First-principles data

* Sc6MgZnO2 [Fm-3m], (110) plane strained biaxially by +1.6%, remaining dimensions unchanged: DFT-PBEsol density of states within about 0.2 eV of the Fermi level 0.494 states/eV per atom, energy relative to the unstrained cell 6.437 meV/atom, mean in-plane stress, positive in tension 3.686 GPa
* KInCl3 [R-3]: DD-PBE0 calculated smallest direct gap 4.392 eV
* CaNiO2 [P4/mmm], at 4 GPa: DFT-r2SCAN net magnetic moment 0.11 μB/atom
* Hf2Ti2Cr3N7 [R3m], at 3 GPa: DFT-PBEsol lattice constant a 3.048 Å, lattice constant c 49.13 Å, density 8.907 g/cm³, mean distance to the nearest neighbour 2.090 Å, shortest distance from Cr to its first shell of neighbours 2.044 Å, longest distance from Cr to its first shell of neighbours 2.092 Å
* VZrInAl [P4mm]: r2SCAN+SOC density of states within about 0.2 eV of the Fermi level 0.603 states/eV per atom
* ZrNi2Ge [P63/mmc]: PBEsol+DMFT largest lasting moment of a d shell in the paramagnet 0.067 μB, largest instantaneous moment of a d shell 1.016 μB, mass enhancement of the quasiparticles 1.212
* La2PdAl [P4/mmm]: DFT-PBEsol density of states within about 0.2 eV of the Fermi level 0.869 states/eV per atom, mean Fermi velocity 4.212 10⁵ m/s
* LaIrPd [Imma]: DFT-HSE06 formation energy -0.80 eV/atom
* Sn3Br4I2 [P-3m1], (0001) plane strained biaxially by +2%, remaining dimensions unchanged: r2SCAN+rVV10 hole mass (harmonic mean over directions) 1.188 m_e, energy relative to the unstrained cell 3.520 meV/atom, mean in-plane stress, positive in tension 0.793 GPa
* C2Cl4N3P [Cmcm], -1% strain applied along the [001] axis: PET-OMat-S+D3(BJ) (machine-learned potential) volume 19.4 Å³/atom
* Y4Ir3Au [P4/mmm], at 1.5 GPa: vdW-DF (remark: doubtful) density of states within about 0.2 eV of the Fermi level 0.451 states/eV per atom
* TaCu3 [Fm-3m]: PET-OMAD-S (machine-learned potential) volume 12.9 Å³/atom